At the HSE06 hybrid DFT level, a Si atom (bonded to 4 O at 1.60 to 1.62 Å; 6.0 Å into the amorphous SiO2 from the interface) in a stack of SiO2 on Si(001) under 1.5% biaxial tension (remark: one small model of the interface) shows a ground-state IAO charge of Si of 1.86 e.